First-principles data

Sn<sub>3</sub>Te<sub>2</sub>S (No. 71) was studied in r²SCAN+rVV10, where its colour CIELAB (L*) equals 87, its colour CIELAB (a*) equals -1, its colour CIELAB (b*) equals 1 and its colour CIELAB (C*) equals 2. Within r²SCAN+rVV10 shifted to the HSE06 gap, Pb<sub>2</sub>DyUS<sub>6</sub> (No. 146) (remark: 4f levels left out) is found to have a theoretical onset above band gap of 0.30 eV, an onset of direct absorption at 10 per μm of 2.67 eV, a direct absorption at 589 nm of 0.00 per μm and an efficiency of an ideal solar cell 0.5 μm thick by direct absorption of 11.6 %. Within r²SCAN+U, V<sub>2</sub>O<sub>3</sub>F<sub>3</sub> (No. 1) is found to have a net magnetic moment of 0.12 μB/atom. CeIrAlH2 (P63/mmc) was studied in r2SCAN, where its permittivity at 633 nm (ε1) equals -0.37 and its permittivity at 633 nm (ε2) equals 10.